formula, space group, case, functional, remark, highest optical phonon frequency at Γ [cm⁻¹]
Ti4PAsBiSb, P2/m, under biaxial strain of -3% in the (001) plane, r2SCAN, without LO-TO splitting, 452
W5Ru3, P-4m2, -, PBEsol, without LO-TO splitting, 268
GaPd2Cu, Fm-3m, -, r2SCAN, without LO-TO splitting, 201
OsPt4, I4/m, -, SevenNet-l3i5 (machine-learned potential), without LO-TO splitting, 169